Calculated properties

Ru on S's site in free-standing monolayer 2H-MoS2
functional: rev-vdW-DF2
remark: a lower bound, as the guest's own compounds aren't counted; not checked against measurements
E^f[D^0] at the Mo-rich limit, with hcp Ru as the Ru reservoir: 3.67 eV
E^f[D^0] at the S-rich limit, with hcp Ru as the Ru reservoir: 5.01 eV

two-atom system of uncharged Cu and Ge in free space, pair energy minus the sum of the isolated-atom energies, lowest state found
functional: scalar-relativistic r2SCAN
remark: not checked against measurements
interaction energy at a separation of 2 Å: -2.138 eV

non-crystalline In–Ga–Zn oxide with [In]:[Ga]:[Zn] = 5:1:3, O atom (neighbours Zn at 2.01 Å (which has 4 O), In at 2.11 Å (5 O), In at 2.17 Å (7 O), In at 2.30 Å (6 O); 2.51 Å from the defect) at an O vacancy (charge +2; the missing O was bonded to 2 In and 1 Zn; nearest metals Zn at 2.0 Å, In at 2.4 Å, In at 2.5 Å, In at 3.4 Å and In at 3.5 Å)
functional: r2SCAN with half a core hole
remark: such values missed their lab check; a learned potential made the glass
ΔE_onset (O K-edge XAS, relative to the same atom without the defect): -0.01 eV
O K-edge XAS centroid shift vs. the same atom in the defect-free structure: -0.15 eV

monoclinic Nb₂Te₃ (C2/m, #12), r2SCAN-relaxed structure, b < c < a
functional: HSE06
remark: without dispersion, so weakly bound layers or chains may lie too far apart
⟨vF⟩: 2.73 ×10⁵ m/s

gaseous Mo(CO)(PMe3), name: carbonyl(trimethylphosphine)molybdenum
functional: ωB97M-V//ωB97X-D3(BJ)
change in electronic energy from triplet to quintet: 0.21 eV

monoclinic ZrO2 (P21/c), interstitial Ti
functional: G₀W₀@r2SCAN + r2SCAN relaxation energies
remark: a lower state may be missing; less sure for a partly filled d or f shell; a charge may not be stable; the host's gap may be too narrow; not converged with the cell's size; not checked against measurements
transition level ε(+1/0) measured from the VBM: 4.54 eV
transition level ε(0/-1) measured from the VBM: 4.75 eV
transition level ε(-1/-2) measured from the VBM: 5.15 eV

dissociative attachment process e + GeH(SiH₃) → H⁻ + Ge(SiH₃) in the gas phase
functional: PBE0-D3(BJ)//ωB97X-D3(BJ)
remark: not checked against measurements
thermochemical threshold at 0 K: 2.20 eV

wurtzite ZnO(0001) with a bridging hydroxyl coverage of 5.6 OH/nm², reaction O-ZnEt* → O-ZnH* + CH2=CH2 (β-hydride elimination; following O-H* + ZnEt2 → O-ZnEt* + C2H6; the grafted Zn is bonded to one O and one OH of the surface), slab model with a 1.08 nm² lateral cell
functional: transition-state theory on rev-vdW-DF2//r2SCAN+rVV10
remark: not checked against measurements; the polar slab has an unscreened field
log10(k/s⁻¹) at 100 °C: -9.0
log10(k/s⁻¹) at 200 °C: -4.5
log10(k/s⁻¹) at 300 °C: -1.6
log10(k/s⁻¹) at 400 °C: 0.5

two-atom system of uncharged Ar and Hf in free space, pair energy minus the sum of the isolated-atom energies, lowest state found
functional: scalar-relativistic Hartree-Fock
remark: not checked against measurements
interaction energy at a separation of 0.7 Å: 568.6 eV
interaction energy at a separation of 0.8 Å: 352.8 eV
interaction energy at a separation of 0.9 Å: 224.2 eV

the aqueous cleavage of the Si-Ge bond of Si(OH)3-GeH3 (a cluster model of SiGe) by HF2⁻, 3 further explicit waters, etchant at 1 mol/L, associative path
functional: ωB97M-V/C-PCM//B3LYP-D4
remark: this method missed its lab check; the change with temperature is unreliable; ωB97M-V's barriers for Ge and SiGe are far above those from measured etch rates
log10 of the Eyring rate constant per bond (s⁻¹) at 80 °C and 1 M etchant: 4.9

O_Si in TiSi₂(111) (C54 phase, Si termination, depth 3.1 Å), a < b < c setting, O relaxes off-site
functional: rev-vdW-DF2
remark: this method missed its lab check on pure metals; the clean surface is partly reconstructed
E_sub (O from H₂O(g) − H₂(g), Si to Si(s)): 1.24 eV
segregation energy relative to the equivalent site 4.4 Å below the surface (negative if this site is favored): -0.34 eV

non-crystalline In–Ga–Zn oxide with [In]:[Ga]:[Zn] = 5:1:6, In atom (bonded to 6 O at 2.08 to 2.44 Å), undefected host, quenched structure no. 1
functional: r2SCAN with semicore states
remark: such values missed their lab check, which had only other elements; a learned potential made the glass
C_Q(¹¹⁵In): -236 MHz

Cu2O(100) with 5.6 bridging OH per nm² (a model of copper's native oxide), reaction O-H* + Hf(NMe2)4 → O-Hf(NMe2)3* + HNMe2 (Hf(NMe2)4 = tetrakis(dimethylamido)hafnium) at a full inhibitor layer of aniline (bound by aniline + OH* → C6H6N* + H2O; 4.2 per nm²), less one molecule per cell,, 1.43 nm² cell, gas at 10 Pa
functional: transition-state theory on HSE06-D3(BJ)//r2SCAN+rVV10
remark: not checked against measurements; with estimated vibrations
Arrhenius activation energy of the surface reaction starting from the adsorbed state at 250 °C: 1.68 eV
log k (base 10, k in s⁻¹) for the surface reaction from the adsorbed state at 250 °C: -7.4
log10 of the backward rate constant (s⁻¹) at 250 °C: 8.0
log10 γ (γ = reaction probability per collision) at 250 °C: -17.9

Cl2 adsorbed on bare RuAl(110), coverage 1.00 per nm², reacted: split into 2 × Cl (on Al and Ru), 1 Cl-Cl bond opened
functional: vdW-DF2
remark: the same calculation in r2SCAN+rVV10 missed its lab check
E_ads for reactive adsorption from the gas phase (negative if exothermic): -4.09 eV

gaseous NiO(OH), name: hydroxooxonickel
functional: ωB97M-V without VV10//ωB97X-D3(BJ)
molecular dipole moment: 1.82 D

In2O3 (Ia-3) with Y on 3.12% of the In sites (9.5×10²⁰ cm⁻³), periodic array of neutral dopants, site beside 6 O, at the undoped r2SCAN lattice, site symmetry 2, no spin-orbit coupling
functional: TASK on r2SCAN geometries
remark: not checked against measurements; another form is close in energy, and other methods may prefer it
rms electron–impurity matrix element times supercell volume at momentum transfer 0.62 Å⁻¹, 1.21 eV from the band edge: 60 eV Å³

two-atom system of uncharged Lu and Ir in free space, pair energy minus the sum of the isolated-atom energies, lowest state found
functional: scalar-relativistic ωB97M-V
remark: not checked against measurements
interaction energy at a separation of 1 Å: 266.6 eV

F₂/β-Si₃N₄(0001) adsorption system with site densities of 6.0 per nm² for OH and 6.0 per nm² for NH, adsorbed without dissociation, 0.67/nm²
functional: rev-vdW-DF2//r2SCAN+rVV10
remark: not checked against measurements; the surface is metastable, as it has a lower form; at best metastable, as a reacted form is lower in r2SCAN+rVV10
adsorption energy, defined as E(adsorbate/surface) − E(surface) − E(free adsorbate): -0.17 eV

bare W(110), full inhibitor layer of diethyl disulfide (bound by Et2S2 → 2 C2H5S*), 1.48 nm² cell, 2.7 molecules per nm²
functional: r2SCAN+rVV10
remark: this method missed its lab check on layers' densities and losses
mean ΔE_rxn per molecule: -5.13 eV
reaction energy for reinstating the most weakly bound molecule in the layer: -4.49 eV

nitrogen at the coherent heterophase boundary joining the (111) plane of iridium to the (0001) plane of ruthenium, one solute atom per 0.77 nm², with Ru strained 0.5% and 0.5% to fit a 1:1 surface-cell match at 0° rotation
functional: r2SCAN
remark: this method missed its lab check; an idealized interface, with no sites tried inside the Ru; the conductor would break within itself first
solute-induced change in the work of separation per solute atom in the Rice-Wang model, solute on the Ru side after fracture (negative = embrittling): -3.36 eV
work of separation with solute minus that without, per area (solute on the Ru side of the fracture): -0.70 J/m^2

reaction RhCp(CO)2* → Rh(CO)2* + (Cp)* on Rh(111) precovered with 5.7 NH per nm², slab area 1.57 × 10⁻¹⁴ cm² per cell
functional: harmonic transition-state theory on rev-vdW-DF2
remark: this method missed its lab check on clean surfaces' barriers; the barrier may be too high, as the path starts above the reactants' lowest state; DFT didn't follow the whole path; may be too fast, as any rise to the separated fragments isn't counted
log₁₀ of the forward rate constant kf (s⁻¹) at 200 °C: 2.1
log₁₀ of the forward rate constant kf (s⁻¹) at 300 °C: 3.9
log₁₀ of the forward rate constant kf (s⁻¹) at 400 °C: 5.3
log10 of the reactive sticking probability at 300 °C, assuming no blocking by the layer: 0.0

reaction MoCl* → Mo* + Cl* on Si-terminated tetragonal MoSi2(112) precovered with 7.3 Si per nm², slab area 1.24 × 10⁻¹⁴ cm² per cell
functional: RPBE//rev-vdW-DF2
remark: this method puts whole depositions too far uphill; the surface itself rearranges; the layer rearranges into a higher form than its reference, and a lower one may exist; the layer rearranges into a lower form than its reference; the search may have missed a lower arrangement of the layer; the products may have a lower form, or attract
surface reaction energy ΔE, each adsorbate in its own cell: 0.01 eV

hexagonal tungsten carbide (WC) (P6̄m2, #187), freestanding 0.44-nm-thick (112̄0)-oriented thin film, 3-atomic-layer film with current flowing along [11̄00] at 300 K
functional: r2SCAN
remark: not checked against measurements; magnetic here, unlike the bulk, perhaps spuriously; functionals differ widely on its moments; another spin state competes
ballistic conductance normalised to width: 4.02 G₀/nm
ballistic conductance normalised to cross-sectional area: 0.712 ×10¹⁵ S/m²
ballistic conductance per unit area relative to bulk: 2.69
conductivity relative to bulk at the same constant relaxation time: 1.93
G↑/(G↑ + G↓) in the ballistic limit (↑ = majority spin): 42 %

Co(iPr-amd)2 adsorbed on Al/Co-terminated CoAl(110), iPr-amd: N,N'-diisopropylacetamidinate
functional: optB88-vdW//rev-vdW-DF2
remark: the same calculation in rev-vdW-DF2 missed its lab check on binding energies; the program warned about an electronic state
adsorption Gibbs free energy ΔG_ads(T, p) at T = 200 °C and p = 10 Pa, harmonic approximation: -1.30 eV
adsorption Gibbs free energy ΔG_ads(T, p) at T = 300 °C and p = 10 Pa, harmonic approximation: -0.95 eV
adsorption Gibbs free energy ΔG_ads(T, p) at T = 400 °C and p = 10 Pa, harmonic approximation: -0.60 eV